Simulation summary

compound & space group & system & method & remark & result \\
\hline
indium gallium oxide (amorphous, 1 In per 5 Ga) & - & Ga atom (bonded to 5 O at 1.86 to 2.03 Å), melt-quench model no. 4, without defects & LAK on r²SCAN geometries & such values missed their lab check; a learned potential made the glass & ⁷¹Ga NMR quadrupolar coupling parameter C_Q -12.8 MHz \\
pristine Rh(111) & - & band of the bend of CH bonded to two C and Rh (mixed with the in-plane vibration of H bonded to three Rh; the 6th highest in wavenumber of 6 such; 5 modes per cell) at the reacting site before the step C5H5* + H* → CpH (earlier: CpH dissociates at a bond to H), 1.0 nm² supercell & rev-vdW-DF2 & not checked against measurements & integrated IR absorption intensity per cell, polarised along the surface normal 19 km/mol \\
SiF$_3$CH$_3$ adsorbed on the TiSi$_2$ (131) facet terminated by silicon and titanium (C54 structure, a axis shortest, c axis longest) & - & - & rev-vdW-DF2 & this method missed its lab check on binding energies & free energy of adsorption with harmonic vibrational contributions at 200 °C and 10 Pa 0.41 eV; free energy of adsorption with harmonic vibrational contributions at 300 °C and 10 Pa 0.64 eV; free energy of adsorption with harmonic vibrational contributions at 400 °C and 10 Pa 0.87 eV \\
hexagonal germania & - & S replacing O, charge +1, spin 1/2, about C1 symmetry, nucleus: S with 2 Ge at 2.26 to 2.28 Å, part of the defect and with the most spin & hybrid DFT (HSE06) & a lower, rearranged state exists & ³³S nuclear quadrupole coupling constant -28.2 MHz; η 0.68; spin density integrated over the atom's Voronoi cell 0.835 electrons; l = 0 projected spin population in the atom's PAW sphere 0.017 electrons; p-orbital spin population in the atom's PAW sphere 0.518 electrons; integrated d spin density inside the atomic PAW sphere 0.002 electrons \\
an O vacancy with added S near the interface of amorphous Al2O3 on amorphous InGa3Zn2O8 & - & 0.7 Å into the amorphous Al2O3 from interface 1 & HISS & one site in one model; shallow levels aren't counted; the passivant doesn't stay bonded at the defect; the defect moves or rebonds away from this site; includes a wider rearrangement of the stack; a more oxidized form may be more stable; its depth differs with its charge & energetically favored charge state with the Fermi level at the top of the valence band of amorphous InGa$_3$Zn$_2$O$_8$ 6 e \\
glassy Ga$_2$O$_3$ & - & O atom (bonded to 3 Ga at 1.81 to 1.95 Å), melt-quench model no. 7, without defects & r²SCAN with semicore states & such values missed their lab check; a learned potential made the glass & electric quadrupole coupling constant C_Q of the O-17 nucleus 5.90 MHz \\
glassy InGaZnO$_4$ & - & Zn atom (bonded to 4 O and 1 H; to 5 O without the defect; 1.77 Å from the defect) at an O vacancy holding one H (charge -1; as H on metal; the missing O was bonded to 2 In and 1 Zn; nearest metals In at 1.8 Å, In at 1.9 Å, Zn at 2.2 Å, Ga at 2.8 Å and Ga at 3.0 Å) & DFT (r2SCAN) & not checked against measurements; a learned potential made the glass; the structure isn't a minimum in HSE06; it may ionize in a larger cell; metals trap two of the electrons, and in HSE06 such forms are almost never as stable as charge +1; without the cell's charged background, about 0.2 eV higher per unit of positive charge; with the core hole its sign may differ & Zn 1s binding energy shift without final-state effects, relative to the Zn average in the defect-free film -0.22 eV; Zn 1s binding energy shift in the initial-state approximation, relative to the same atom without the defect 0.28 eV \\
HfO2 & Pca21 & C on O's site next to Zr on Hf's site, charge +1, spin 1/2, on the O site with 4 Hf at a mean 2.18 Å, about C1 symmetry, nucleus: Zr with 7 O at 1.97 to 2.80 Å and 1 C at 2.25 Å, part of the defect, 2.25 Å from the atom with the most spin & hybrid DFT (HSE06) & the isotropic part is numerically unsure by about 3 MHz; the electron may be partly the host's own; the isotropic part lacks core polarization & a$_{iso}$(⁹¹Zr) 6.58 MHz \\
missing In atom with H added, near the boundary of amorphous HfO$_2$ on amorphous In$_2$O$_3$ & - & d$_{int}$ = 0.8 Å (in a-In$_2$O$_3$, from interface #1) & hybrid DFT (HSE06) & one site in one model; includes a wider rearrangement of the stack; not checked against measurements & passivation reaction energy referenced to H$_2$ molecules, with the Fermi level at mid-gap of amorphous In$_2$O$_3$ (negative = exothermic) -2.40 eV \\
orthorhombic strontium bismuth tantalate & Cmc2$_1$ & Be replacing Bi, chemical potentials referenced to the elemental phases & r²SCAN with HSE06 band edges & not checked against measurements & defect formation energy at mid-gap -1.05 eV; equilibrium charge state for a mid-gap Fermi level -1 e \\
reaction Al(CH$_3$)$_2$Cl* + CuCl* → Al(CH$_3$)$_2$Cl$_2$* + Cu* on Al/Cu-terminated θ-CuAl$_2$(101) & - & - & harmonic transition-state theory on optB88-vdW//rev-vdW-DF2 & the same calculation in rev-vdW-DF2 missed its lab check on barriers; the surface itself rearranges; the path's real top is probably higher; only an estimate, as no saddle converged & 200 °C forward rate constant per site at unit coverages, log10(k/s⁻¹) 7.8; 300 °C forward rate constant per site at unit coverages, log10(k/s⁻¹) 8.6; 400 °C forward rate constant per site at unit coverages, log10(k/s⁻¹) 9.1; log10(k$_{rev}$/s⁻¹) at 300 °C, per site at unit coverages 10.0 \\
a single Co adatom at a B step (with a triangular microfacet) of Zr(0001) & - & - & transition-state theory on r²SCAN+rVV10 with PBEsol's prefactor & this method missed its lab check on barriers; functionals disagree on its spin; the slab's magnetism may be an artefact; the prefactor is assumed, and may be tenfold off; only a scale, as the barrier is under 3 kT & per-path rate constant for interlayer exchange down the step at 100 °C 3.8e+11 s⁻¹; per-path rate constant for interlayer exchange down the step at 250 °C 7.8e+11 s⁻¹; per-path rate constant for interlayer exchange down the step at 400 °C 1.2e+12 s⁻¹ \\